First-principles data

Ga₂Ni₅Si [No. 139]; DFT-PBEsol; elastic stiffness constant C33 248.5 GPa; elastic stiffness constant C44 107.0 GPa; polycrystalline Poisson's ratio ν (Hill average) 0.336; aggregate compressional wave velocity VP 5.921 km/s; transverse sound velocity vt of the polycrystalline aggregate 2.944 km/s; θD^el 440.4 K
TiCsO₆I [No. 149]; DFT-PBEsol; elastic stiffness constant C33 52.03 GPa; elastic stiffness constant C44 12.42 GPa; polycrystalline Poisson's ratio ν (Hill average) 0.320; aggregate compressional wave velocity VP 4.342 km/s; transverse sound velocity vt of the polycrystalline aggregate 2.236 km/s; θD^el 287.9 K
PtHf₄Se₆Te₄ [No. 156]; rVV10; elastic stiffness constant C33 35.38 GPa; elastic stiffness constant C44 11.77 GPa; polycrystalline Poisson's ratio ν (Hill average) 0.247
Hf₅Sc₃P₈ [No. 166]; HISS; elastic stiffness constant C33 226.8 GPa; elastic stiffness constant C44 119.3 GPa; polycrystalline Poisson's ratio ν (Hill average) 0.229
Zn₃Au₄Y [No. 166]; DFT-PBEsol; elastic stiffness constant C33 122.6 GPa; elastic stiffness constant C44 27.82 GPa; polycrystalline Poisson's ratio ν (Hill average) 0.379; aggregate compressional wave velocity VP 3.489 km/s; transverse sound velocity vt of the polycrystalline aggregate 1.543 km/s; θD^el 199.6 K
Pt₄Sr₂Si₃ [No. 119]; DFT-PBEsol; elastic stiffness constant C33 195.4 GPa; elastic stiffness constant C44 49.77 GPa; polycrystalline Poisson's ratio ν (Hill average) 0.340; aggregate compressional wave velocity VP 4.221 km/s; transverse sound velocity vt of the polycrystalline aggregate 2.080 km/s; θD^el 260.3 K
In₆NiMgSr₂ [No. 164]; DFT-PBEsol; elastic stiffness constant C33 64.45 GPa; elastic stiffness constant C44 20.58 GPa; polycrystalline Poisson's ratio ν (Hill average) 0.293; aggregate compressional wave velocity VP 3.493 km/s; transverse sound velocity vt of the polycrystalline aggregate 1.890 km/s; θD^el 213.0 K
GaHf₄Si [No. 97]; DFT-HSE06; elastic stiffness constant C33 272.4 GPa; elastic stiffness constant C44 111.8 GPa; frequency of the highest optical mode at Γ in the computed cell 306.2 cm⁻¹; polycrystalline Poisson's ratio ν (Hill average) 0.211; aggregate compressional wave velocity VP 4.773 km/s; transverse sound velocity vt of the polycrystalline aggregate 2.888 km/s
Sn₆Ru₄Sc [No. 121]; DFT-PBEsol; elastic stiffness constant C33 216.4 GPa; elastic stiffness constant C44 57.90 GPa; polycrystalline Poisson's ratio ν (Hill average) 0.315; aggregate compressional wave velocity VP 4.946 km/s; transverse sound velocity vt of the polycrystalline aggregate 2.569 km/s; θD^el 313.4 K
Zn₃PdY₃Ge₂ [No. 189]; DFT-PBEsol; elastic stiffness constant C33 149.5 GPa; elastic stiffness constant C44 77.32 GPa; polycrystalline Poisson's ratio ν (Hill average) 0.270; aggregate compressional wave velocity VP 4.809 km/s; transverse sound velocity vt of the polycrystalline aggregate 2.699 km/s; θD^el 335.3 K
GaTi₄C₂As [No. 187]; DFT-PBEsol; elastic stiffness constant C33 281.2 GPa; elastic stiffness constant C44 127.4 GPa; polycrystalline Poisson's ratio ν (Hill average) 0.276; aggregate compressional wave velocity VP 6.955 km/s; transverse sound velocity vt of the polycrystalline aggregate 3.869 km/s; θD^el 543.6 K
Pd₃RhCa₂Ge₄ [No. 115]; DFT-HSE06; elastic stiffness constant C33 160.5 GPa; elastic stiffness constant C44 43.62 GPa; polycrystalline Poisson's ratio ν (Hill average) 0.327
Ir₂Ta₂La [No. 139]; DFT-HSE06; elastic stiffness constant C33 207.5 GPa; elastic stiffness constant C44 52.96 GPa; polycrystalline Poisson's ratio ν (Hill average) 0.333
CdK₂GeO₄ [No. 82]; DFT-PBEsol; elastic stiffness constant C33 42.90 GPa; elastic stiffness constant C44 26.33 GPa; polycrystalline Poisson's ratio ν (Hill average) 0.364; aggregate compressional wave velocity VP 4.136 km/s; transverse sound velocity vt of the polycrystalline aggregate 1.915 km/s; θD^el 252.0 K
Sn₂PtFeNb₂ [No. 122]; DFT-r2SCAN; elastic stiffness constant C33 279.3 GPa; elastic stiffness constant C44 71.38 GPa; polycrystalline Poisson's ratio ν (Hill average) 0.314; aggregate compressional wave velocity VP 5.205 km/s; transverse sound velocity vt of the polycrystalline aggregate 2.708 km/s; θD^el 338.7 K
NiCu₄ [No. 87]; DFT-r2SCAN; elastic stiffness constant C33 221.3 GPa; elastic stiffness constant C44 98.99 GPa; polycrystalline Poisson's ratio ν (Hill average) 0.338; aggregate compressional wave velocity VP 5.311 km/s; transverse sound velocity vt of the polycrystalline aggregate 2.630 km/s; θD^el 393.0 K
MoRh4 [I4/m]; DFT-PBEsol; elastic stiffness constant C33 440.3 GPa; elastic stiffness constant C44 203.0 GPa; polycrystalline Poisson's ratio ν (Hill average) 0.275; aggregate compressional wave velocity VP 6.440 km/s; transverse sound velocity vt of the polycrystalline aggregate 3.587 km/s; θD^el 495.7 K
Zn₄Cu₂La [No. 139]; DFT-PBEsol; elastic stiffness constant C33 199.0 GPa; elastic stiffness constant C44 38.52 GPa; polycrystalline Poisson's ratio ν (Hill average) 0.298; aggregate compressional wave velocity VP 4.430 km/s; transverse sound velocity vt of the polycrystalline aggregate 2.378 km/s; θD^el 315.5 K
Co2ZrGe2 [Fmmm]; DFT-HSE06; elastic stiffness constant C33 316.2 GPa; elastic stiffness constant C44 103.4 GPa; polycrystalline Poisson's ratio ν (Hill average) 0.264; aggregate compressional wave velocity VP 6.207 km/s; transverse sound velocity vt of the polycrystalline aggregate 3.514 km/s; θD^el 480.3 K
CaSr₄Ba [No. 123]; DFT-PBEsol; elastic stiffness constant C33 16.42 GPa; elastic stiffness constant C44 14.12 GPa; polycrystalline Poisson's ratio ν (Hill average) 0.284
Hf6GaSb2 [P-62m]; DFT-PBEsol; elastic stiffness constant C33 171.7 GPa; elastic stiffness constant C44 76.71 GPa; polycrystalline Poisson's ratio ν (Hill average) 0.286; aggregate compressional wave velocity VP 4.187 km/s; transverse sound velocity vt of the polycrystalline aggregate 2.293 km/s; θD^el 277.7 K
ZnAu₂PtSc₄ [No. 166]; DFT-PBEsol; elastic stiffness constant C33 190.4 GPa; elastic stiffness constant C44 34.60 GPa; polycrystalline Poisson's ratio ν (Hill average) 0.338; aggregate compressional wave velocity VP 4.223 km/s; transverse sound velocity vt of the polycrystalline aggregate 2.089 km/s; θD^el 264.9 K
CrMoW [No. 129]; DFT-PBEsol; elastic stiffness constant C33 497.6 GPa; elastic stiffness constant C44 101.7 GPa; polycrystalline Poisson's ratio ν (Hill average) 0.315; aggregate compressional wave velocity VP 5.904 km/s; transverse sound velocity vt of the polycrystalline aggregate 3.070 km/s; θD^el 422.9 K
Al₂WV₃C₂ [No. 156]; DFT-PBEsol; elastic stiffness constant C33 337.4 GPa; elastic stiffness constant C44 158.4 GPa; polycrystalline Poisson's ratio ν (Hill average) 0.209; aggregate compressional wave velocity VP 7.280 km/s; transverse sound velocity vt of the polycrystalline aggregate 4.417 km/s; θD^el 633.7 K
Ga₂GeTe [No. 122]; DFT-r2SCAN; elastic stiffness constant C33 85.96 GPa; elastic stiffness constant C44 41.17 GPa; polycrystalline Poisson's ratio ν (Hill average) 0.240; aggregate compressional wave velocity VP 4.274 km/s; transverse sound velocity vt of the polycrystalline aggregate 2.499 km/s; θD^el 276.6 K
Mg3La4Ge [P4/mmm]; DFT-PBEsol; elastic stiffness constant C33 49.49 GPa; elastic stiffness constant C44 29.73 GPa; polycrystalline Poisson's ratio ν (Hill average) 0.265; aggregate compressional wave velocity VP 3.765 km/s; transverse sound velocity vt of the polycrystalline aggregate 2.128 km/s; θD^el 230.2 K
Zr₃Ge₂ [No. 127]; DFT-PBEsol; elastic stiffness constant C33 203.3 GPa; elastic stiffness constant C44 102.2 GPa; polycrystalline Poisson's ratio ν (Hill average) 0.231
MoCoAs₂ [No. 194]; DFT-PBEsol; elastic stiffness constant C33 353.8 GPa; elastic stiffness constant C44 150.6 GPa; polycrystalline Poisson's ratio ν (Hill average) 0.276; aggregate compressional wave velocity VP 6.169 km/s; transverse sound velocity vt of the polycrystalline aggregate 3.434 km/s; θD^el 466.6 K
Au₂NiSb₆ [No. 162]; DFT-PBEsol; elastic stiffness constant C33 102.0 GPa; elastic stiffness constant C44 45.94 GPa; polycrystalline Poisson's ratio ν (Hill average) 0.323; aggregate compressional wave velocity VP 3.773 km/s; transverse sound velocity vt of the polycrystalline aggregate 1.930 km/s; θD^el 222.6 K
Al₂Cu₃Pd₄ [No. 164]; DFT-PBEsol; elastic stiffness constant C33 314.6 GPa; elastic stiffness constant C44 55.49 GPa; polycrystalline Poisson's ratio ν (Hill average) 0.345; aggregate compressional wave velocity VP 5.272 km/s; transverse sound velocity vt of the polycrystalline aggregate 2.566 km/s; θD^el 363.2 K
Pd₇W [No. 139]; DFT-PBEsol; elastic stiffness constant C33 293.9 GPa; elastic stiffness constant C44 108.1 GPa; polycrystalline Poisson's ratio ν (Hill average) 0.326
In5AlP2As4 [P3m1]; DFT-PBEsol; elastic stiffness constant C33 119.6 GPa; elastic stiffness constant C44 23.68 GPa; polycrystalline Poisson's ratio ν (Hill average) 0.297; empirical Vickers hardness estimate 4.293 GPa